{"compound": "tetragonal Ti5Si4", "space_group": "P4_12_12, No. 92", "system": "temperature: 1600", "method": "PET-MAD", "difference between the highest and lowest coefficients of linear thermal expansion along the lattice axes over 300–1600 K, from molecular dynamics with a universal machine-learning interatomic potential [×10⁻⁶ K⁻¹]": 0.6}
{"compound": "tetragonal Cd2GeS4", "space_group": "I-42m, No. 121", "method": "r²SCAN", "calculated direct band gap [eV]": 2.59}
{"compound": "tetragonal Pd3Mg5", "space_group": "I4/mcm, No. 140", "system": "(321) facet", "method": "r2SCAN+rVV10", "work function Φ [eV]": 3.86}
{"compound": "SmFe4Al8", "space_group": "I4/mmm", "method": "r²SCAN", "remark": "4f levels left out", "calculated bandgap [eV]": 0.00}
{"compound": "fcc cobalt", "system": "(111) facet", "method": "r²SCAN", "r2SCAN-calculated energy of nondissociative adsorption of H2O [eV]": -0.33}
{"compound": "rhombohedral Pd4Zr3", "space_group": "R-3, No. 148", "method": "r²SCAN", "volume [Å^3/atom]": 18.1}
{"compound": "ZrCu7Al5", "space_group": "Imm2", "method": "r²SCAN", "volume [Å^3/atom]": 13.6}
{"compound": "A15 BiNb3", "method": "r²SCAN", "formation energy per atom [eV atom⁻¹]": -0.05}